Computed values

When an O atom (bonded to 2 Ga and 2 Zn; to 1 Ga and 2 Zn without the defect; 2.96 Å from the defect) at interstitial H (charge +1; as a hydroxyl; nearest metals Ga at 2.2 Å, Zn at 2.4 Å, Zn at 2.4 Å, Zn at 2.5 Å and In at 2.7 Å) in amorphous InGaZnO4 (cooled at 3 K/ps) is calculated with HSE06 on r²SCAN geometries (remark: such values missed their lab check; a learned potential made the glass), the ¹⁷O quadrupolar coupling constant C_Q is 4.15 MHz.
When an O atom (bonded to 2 Ga and 2 Zn; 3.77 Å from the defect) at an O vacancy (charge +2; the missing O was bonded to 1 Ga and 3 Zn; nearest metals Zn at 2.1 Å, Ga at 2.3 Å, Zn at 2.5 Å, Zn at 2.7 Å and Zn at 2.9 Å) in a-Ga-Zn-O (cation ratio Ga:Zn = 1:2) is calculated with DFT-r2SCAN (remark: such values missed their lab check; a learned potential made the glass; includes a lasting rearrangement of the glass), the ¹⁷O quadrupolar coupling constant C_Q is 2.72 MHz and the EFG tensor asymmetry is 0.73.
We ran LAK on r²SCAN geometries on an O atom (bonded to 3 In; 2.71 Å from the defect) at interstitial H (charge +1; as a hydroxyl; nearest metals In at 2.6 Å, In at 2.7 Å, In at 2.7 Å, In at 2.8 Å and In at 2.8 Å) in a-In-Zn-O (cation ratio In:Zn = 5:1) (remark: such values missed their lab check; a learned potential made the glass) and found that its ¹⁷O quadrupolar coupling constant C_Q is 2.86 MHz.
We ran LAK on r²SCAN geometries on an O atom (bonded to 2 In and 1 Ga; to 2 In, 1 Ga and 1 Zn without the defect; 3.42 Å from the defect) at interstitial H (charge -1; as a hydroxyl; nearest metals Ga at 2.3 Å, Zn at 2.5 Å, Ga at 2.5 Å, Ga at 2.8 Å and Zn at 3.0 Å) in amorphous InGaZnO_x (In/Ga/Zn molar ratio 1/1/2) (remark: such values missed their lab check; a learned potential made the glass; metals trap two of the electrons, and in HSE06 such forms are almost never as stable as charge +1; includes a lasting rearrangement of the glass) and found that its ¹⁷O quadrupolar coupling constant C_Q is 4.70 MHz.
We ran r²SCAN with semicore states on an O atom (bonded to 2 In, 1 Ga and 1 Zn at 1.94 to 2.17 Å) in amorphous In-Ga-Zn oxide (In:Ga:Zn = 1:4:1) (defect-free, quenched sample 4) (remark: such values missed their lab check; a learned potential made the glass) and found that its ¹⁷O quadrupolar coupling constant C_Q is -2.97 MHz.
When an O atom (bonded to 2 Ga and 1 Zn; 2.29 Å from the defect) at interstitial H (charge -1; as H on metal; nearest metals Ga at 1.6 Å, Zn at 1.8 Å, Ga at 2.9 Å, Ga at 3.2 Å and In at 3.4 Å) in amorphous InGaZnO_x (In/Ga/Zn molar ratio 3/2/1) is calculated with HSE06 on r²SCAN geometries (remark: such values missed their lab check; a learned potential made the glass; usually not the lowest form at this charge), the ¹⁷O quadrupolar coupling constant C_Q is 5.32 MHz.
We ran HSE06 on r²SCAN geometries on an O atom (bonded to 3 Ga; 2.60 Å from the defect) at interstitial H (charge -1; as H on metal; nearest metals Zn at 1.6 Å, Zn at 1.7 Å, Ga at 3.2 Å, Ga at 3.2 Å and Ga at 3.5 Å) in a-Ga-Zn-O (cation ratio Ga:Zn = 1:1) (remark: such values missed their lab check; a learned potential made the glass; usually not the lowest form at this charge; includes a lasting rearrangement of the glass) and found that its ¹⁷O quadrupolar coupling constant C_Q is 6.25 MHz.
We ran LAK on r²SCAN geometries on an O atom (bonded to 3 In; 2.81 Å from the defect) at interstitial H (charge -1; as H on metal; nearest metals In at 1.8 Å, In at 2.1 Å, In at 2.8 Å, In at 2.9 Å and In at 3.5 Å) in a-In-Ga-O (cation ratio In:Ga = 3:1) (remark: such values missed their lab check; a learned potential made the glass; usually not the lowest form at this charge) and found that its ¹⁷O quadrupolar coupling constant C_Q is 5.26 MHz.
We ran LAK on r²SCAN geometries on an O atom (bonded to 3 Ga; 2.78 Å from the defect) at interstitial H (charge -1; as H on metal; nearest metals Ga at 1.6 Å, Ga at 2.7 Å, Zn at 2.8 Å, Zn at 3.0 Å and Ga at 3.0 Å) in a-Ga-Zn-O (cation ratio Ga:Zn = 2:1) (remark: such values missed their lab check; a learned potential made the glass; usually not the lowest form at this charge; includes a lasting rearrangement of the glass) and found that its ¹⁷O quadrupolar coupling constant C_Q is 4.04 MHz.
When an O atom (bonded to 2 In and 2 Zn at 2.00 to 2.34 Å) in amorphous InGaZnO_x (In/Ga/Zn molar ratio 1/1/4) (pristine, quenched model 5) is calculated with r²SCAN with semicore states (remark: such values missed their lab check; a learned potential made the glass), the ¹⁷O quadrupolar coupling constant C_Q is -1.07 MHz.
We ran LAK on r²SCAN geometries on an O atom (bonded to 4 In; 2.93 Å from the defect) at interstitial H (charge -1; as H on metal; nearest metals In at 1.8 Å, In at 1.9 Å, In at 2.9 Å, In at 3.0 Å and Ga at 3.7 Å) in amorphous In-Ga oxide (In:Ga = 2:1) (remark: such values missed their lab check; a learned potential made the glass; usually not the lowest form at this charge; the sign means little, as η is near 1) and found that its ¹⁷O quadrupolar coupling constant C_Q is -1.51 MHz.
We ran LAK on r²SCAN geometries on an O atom (bonded to 3 Ga; 3.24 Å from the defect) at an O vacancy (charge 0; the missing O was bonded to 3 Ga; nearest metals Ga at 1.4 Å, Ga at 1.5 Å, Ga at 2.3 Å, Ga at 3.3 Å and Ga at 3.3 Å) in amorphous Ga2O3 (remark: such values missed their lab check; a learned potential made the glass) and found that its ¹⁷O quadrupolar coupling constant C_Q is 4.97 MHz.
We ran HSE06 on r²SCAN geometries on an O atom (bonded to 1 In and 2 Ga; 3.40 Å from the defect) at an O vacancy (charge +2; the missing O was bonded to 1 In and 2 Ga; nearest metals Ga at 2.0 Å, Ga at 2.1 Å, In at 2.2 Å, Ga at 3.3 Å and Ga at 3.5 Å) in a-In-Ga-O (cation ratio In:Ga = 1:2) (remark: such values missed their lab check; a learned potential made the glass) and found that its ¹⁷O quadrupolar coupling constant C_Q is 5.96 MHz.
When an O atom (bonded to 4 In and 1 Zn; to 3 In and 1 Zn without the defect; 3.93 Å from the defect) at interstitial H (charge -1; as a hydroxyl; nearest metals In at 2.6 Å, In at 2.8 Å, In at 2.8 Å, In at 2.8 Å and In at 3.2 Å) in a-In-Zn-O (cation ratio In:Zn = 2:1) is calculated with DFT-r2SCAN (remark: such values missed their lab check; a learned potential made the glass; it may ionize in a larger cell; metals trap two of the electrons, and in HSE06 such forms are almost never as stable as charge +1; includes a lasting rearrangement of the glass), the ¹⁷O quadrupolar coupling constant C_Q is 2.08 MHz and the EFG tensor asymmetry is 0.73.
When an O atom (bonded to 1 In and 2 Ga; 3.67 Å from the defect) at interstitial H (charge -1; as a hydroxyl; nearest metals Ga at 2.3 Å, Ga at 2.7 Å, Ga at 2.7 Å, Ga at 2.7 Å and In at 2.8 Å) in a-In-Ga-O (cation ratio In:Ga = 1:5) is calculated with DFT-r2SCAN (remark: such values missed their lab check; a learned potential made the glass; metals trap two of the electrons, and in HSE06 such forms are almost never as stable as charge +1; includes a lasting rearrangement of the glass), the ¹⁷O quadrupolar coupling constant C_Q is 4.32 MHz and the EFG tensor asymmetry is 0.72.
When an O atom (bonded to 1 In and 3 Zn; 3.15 Å from the defect) at interstitial H (charge +1; as a hydroxyl; nearest metals Zn at 2.4 Å, Zn at 2.5 Å, In at 2.6 Å, In at 2.7 Å and In at 2.7 Å) in amorphous In-Zn oxide (In:Zn = 1:3) is calculated with LAK on r²SCAN geometries (remark: such values missed their lab check; a learned potential made the glass), the ¹⁷O quadrupolar coupling constant C_Q is 2.55 MHz.